the reaction CCCHO* → HCO* + C2* on Mo(110)
functional: rev-vdW-DF2
remark: not checked against measurements
reaction energy (each species adsorbed separately): -0.46 eV

the gas-phase ion-pair formation e⁻ + InCl(NMe3) → In(NMe3)⁺ + Cl⁻ + e⁻
functional: CCSD(T)//ωB97X-D3(BJ)
remark: not checked against measurements
thermochemical threshold energy at 0 K: 5.78 eV

gaseous Ta(NtBu)(NH2)2, name: diamido(tert-butylimido)tantalum
functional: binary-encounter-Bethe (BEB) theory on Hartree-Fock orbitals with an ωB97M-V threshold
remark: not checked against measurements; Hartree-Fock's electronic state may differ from DFT's
total electron-impact ionization cross section at 50 eV: 21.7 Å²
total electron-impact ionization cross section at 70 eV: 22.9 Å²
total electron-impact ionization cross section at 100 eV: 22.3 Å²
total electron-impact ionization cross section at 200 eV: 17.7 Å²
total electron-impact ionization cross section at 500 eV: 10.4 Å²
total electron-impact ionization cross section at 1000 eV: 6.33 Å²

Mn replacing Co at the Σ11 (113)[1-10] STGB in fluorite-structure CoSi2, one solute per 0.94 nm² of GB, occupying the most loosely packed Co site
functional: DFT-r2SCAN
remark: not checked against measurements
segregation energy from a substitutional site in bulk CoSi2 (negative if bound): -0.94 eV

c-Si, N_i-O_i pair, charge 0, spin 1/2, about Cs symmetry, nucleus: N with 3 Si at 1.72 to 1.75 Å, part of the defect, 1.72 Å from the atom with the most spin
functional: DFT-HSE06
remark: this charge is never the stable one
net p spin on the atom (in its PAW sphere): 0.006 electrons

SiGe (F-43m) with a substitutional aluminum concentration of 1.5×10²¹ cm⁻³ (6.25% of the germanium sublattice), ordered alloy, periodic dopants in charge state q = 0, undoped lattice parameters from r2SCAN, w/o SOC
functional: DFT-r2SCAN
remark: not checked against measurements
Fermi level below the valence band edge: 0.414 eV
Fermi level below the conduction band edge: 1.115 eV

antipolar Pbca phase of Hf0.5Zr0.5O2 with 3.12% of the cations replaced by Al, another 3.12% by Ga and 1.56% of the O atoms removed for charge compensation, zero stress, one Hf15Zr15AlGaO63 special quasirandom structure (SQS)
functional: r2SCAN+rVV10
mean Bader charge of Al: 2.59 e
mean Bader charge of Hf: 2.73 e
mean Bader charge of Zr: 2.68 e
mean Bader charge of Ga: 2.00 e
mean Bader charge of O: -1.36 e

hydroxylated α-Al2O3(0001), with 15.3 bridging OH per nm², reaction O-H* + SiH(NMe2)3 → O-SiH(NMe2)2* + HNMe2 (first ligand exchange), 1.37 nm² cell
functional: rev-vdW-DF2//r2SCAN+rVV10
remark: not checked against measurements
reaction energy (from the separated reactants to the separated products): -0.81 eV
reaction energy (from the separated reactants to the adsorbed products, before desorption): -0.97 eV
desorption energy of the gaseous product: 0.16 eV

hydroxylated m-HfO2(-111), OH_t = 2.3 nm⁻² and OH_br = 2.3 nm⁻² (t = terminal, br = bridging), reaction O-Hf(NEtMe)3* + H2O → O-Hf(NEtMe)2(OH)* + HNEtMe (co-reactant's ligand exchange; following O-H* + Hf(NEtMe)4 → O-Hf(NEtMe)3* + HNEtMe; the grafted Hf is bonded to two O of the surface), 1.31 nm² surface cell
functional: HSE06-D3(BJ)//r2SCAN+rVV10
remark: not checked against measurements
adsorption energy before reaction (negative if bound): -1.23 eV
reaction energy (from the separated reactants to the separated products): -0.63 eV
reaction energy (from the separated reactants to the separated products, at the best site found): -0.84 eV
reaction energy (from the separated reactants to the adsorbed products, before desorption): -0.68 eV
desorption energy of the gaseous product: 0.04 eV

formation of SiH3(CH3) and Si(OH)4 from Si(OH)3(SiH2CH3) and H2O in aqueous solution, undissociated solutes at 1 mol L⁻¹ in pure water, no explicit solvent molecules
functional: LC-ωPBE-D3(BJ)/SMD//B3LYP-D4
remark: checked against only a few measurements
Gibbs energy of reaction at 25 °C: -118.9 kJ/mol

gas-phase reaction HF + Si(OH)(OSiH3)3 → H2O + SiF(OSiH3)3, second reactant: a molecular model of a lone silanol; surface modeled: silica
functional: ωB97X-D3(BJ)
H-O distance (new bond in the first product): 0.96 Å
H-O Mayer bond order (new bond in the first product): 1.00
Si-F distance (new bond in the second product): 1.58 Å
Si-F Mayer bond order (new bond in the second product): 1.22
Hirshfeld charge on the Si at the reaction site in the second product: 0.63 e

gaseous SnH(vinyl), name: hydrido(vinyl)tin
functional: ωB97X-D3(BJ)
Sn-H distance (center to ligand): 1.769 Å
Sn-C distance (center to ligand): 2.150 Å
C-Sn-H angle: 95 degrees

In-doped, O-deficient tetragonal HfO2 (P42/nmc) with In on 6.25% of cation sites and compensating vacancies on 1.56% of O sites, εxx = εyy = 0% referred to the polar phase's (001) plane, this phase's own lowest-energy orientation, one SQS realization, Hf30In2O63
functional: HSE06 on r2SCAN+rVV10 geometries
remark: not checked against measurements; the tetragonal cell is distorted, and is tetragonal only on average
calculated band gap (counting any defect levels): 5.17 eV

gaseous Mn(EtCp), name: (ethylcyclopentadienyl)manganese
functional: ωB97M-V//ωB97X-D3(BJ)
remark: not checked against measurements
vertical electron affinity: 0.62 eV
adiabatic electron affinity: 0.78 eV
anion vertical detachment energy: 1.41 eV

bixbyite In2O3, Mo_In defect, 24d site, coordinated by 6 O at 2.19 Å on average, elemental reservoirs
functional: DFT-HSE06
remark: a lower state may be missing; a hybrid suits this metal reservoir poorly; not checked against measurements
formation energy with Fermi level in mid gap: -2.88 eV
most stable charge with Fermi level in mid gap: 3 e
formation energy with Fermi level at valence band top (charge +3): -6.79 eV
formation energy with Fermi level at valence band top (charge +2): -5.18 eV
formation energy with Fermi level at valence band top (charge +1): -2.91 eV

gaseous Al(acac)⁺, doublet, cation of: (acetylacetonato)aluminium
functional: ωB97X-D3(BJ)
zero-point energy: 3.120 eV